Computed values

crystal & symmetry & method & remark & result \\
\hline
Co$_{2}$Hf$_{2}$InIr$_{2}$Zn & P$\bar{4}$m2 & PET-OMat-S (machine-learned potential) & - & elastic constant C44 72.22 GPa; Poisson's ratio (Hill average) 0.321; longitudinal speed of sound in a polycrystal 4.296 km/s; transverse speed of sound in a polycrystal 2.204 km/s; elastic Debye temperature 292.5 K \\
barium aluminum sulfide (BaAl$_{2}$S$_{4}$) & I422 & PET-MAD-S 1.6 (machine-learned potential) & - & elastic constant C44 22.48 GPa; Poisson's ratio (Hill average) 0.244; longitudinal speed of sound in a polycrystal 4.703 km/s; transverse speed of sound in a polycrystal 2.738 km/s; elastic Debye temperature 306.1 K \\
LiPt$_{5}$ & P4/mmm & PET-OMat-S (machine-learned potential) & - & elastic constant C44 60.69 GPa; Poisson's ratio (Hill average) 0.319; longitudinal speed of sound in a polycrystal 3.207 km/s; transverse speed of sound in a polycrystal 1.654 km/s; elastic Debye temperature 223.2 K \\
BaPRu$_{2}$Si & I4mm & PET-OMAD-S (machine-learned potential) & - & elastic constant C44 53.50 GPa; Poisson's ratio (Hill average) 0.209; longitudinal speed of sound in a polycrystal 4.769 km/s; transverse speed of sound in a polycrystal 2.893 km/s; elastic Debye temperature 353.7 K \\
Mn$_{2}$P$_{2}$Y & I4/mmm & MACE-MPA-0 (machine-learned potential) & - & elastic constant C44 82.66 GPa; Poisson's ratio (Hill average) 0.266; longitudinal speed of sound in a polycrystal 6.367 km/s; transverse speed of sound in a polycrystal 3.595 km/s; elastic Debye temperature 490.3 K \\
Hf2SnS5Se & P3m1 & PET-OMat-S+D3(BJ) (machine-learned potential) & - & elastic constant C44 12.64 GPa; Poisson's ratio (Hill average) 0.231 \\
FeIr$_{4}$La$_{2}$Si$_{3}$ & P$\bar{4}$m2 & PET-OMat-S (machine-learned potential) & not the ground state & elastic constant C44 68.99 GPa; Poisson's ratio (Hill average) 0.319; longitudinal speed of sound in a polycrystal 4.585 km/s; transverse speed of sound in a polycrystal 2.366 km/s; elastic Debye temperature 302.4 K \\
EuMg5 & P6/mmm & SevenNet-l3i5 (machine-learned potential) & - & elastic constant C44 15.64 GPa; Poisson's ratio (Hill average) 0.290; longitudinal speed of sound in a polycrystal 4.266 km/s; transverse speed of sound in a polycrystal 2.319 km/s; elastic Debye temperature 256.8 K \\